Calculated properties

| Formula | Case | Method | Remark | C_Q(¹⁷O) [MHz] |
|---|---|---|---|---|
| amorphous In-Ga-Zn oxide (In:Ga:Zn = 1:3:2) | O atom (bonded to 1 In and 2 Zn at 1.92 to 2.05 Å), defect-free, quenched sample 6 | HSE06 on r²SCAN geometries | such values missed their lab check; a learned potential made the glass | 4.95 |